compound  symmetry  method  result
CdZn4Se4Te  Imm2  DFT-PBEsol  atomic volume 24 Å^3/atom
Ti-Mo-Pt compound Ti<sub>3</sub>Mo<sub>2</sub>Pt  No. 123  optPBE-vdW  ΔE<sub>f</sub> -0.4 eV/atom